Calculated properties

Q: What does r2SCAN give for Ca2Cu3Si5 [Ibam]?
A: The interband ε2 (0.5 eV) is 65, the interband ε2 (0.75 eV) is 29, the interband ε2 (1 eV) is 21, the interband ε2 (1.25 eV) is 15, the interband ε2 (1.5 eV) is 15 and the interband ε2 (2 eV) is 21.

Q: What does HSE06 give for C9H12N4O2S [C2/m]?
A: The calculated band gap is 3.74 eV.

Task: estimate the r2SCAN result for Ag3Au3In2 [Pmmm].
Answer: calculated band gap with spin-orbit coupling 0.00 eV

Q: What does r2SCAN give for BaMgPd2Ga2 [P-3m1]?
A: The plasma frequency is 4.87 eV, the rms Fermi velocity is 6.16 ×10⁵ m/s, the resistivity times mean free path is 14.3 ×10⁻¹⁶ Ω m², the lowest plasma frequency is 1.96 eV, the highest plasma frequency is 5.81 eV and the resistivity times mean free path along best axis is 10.6 ×10⁻¹⁶ Ω m².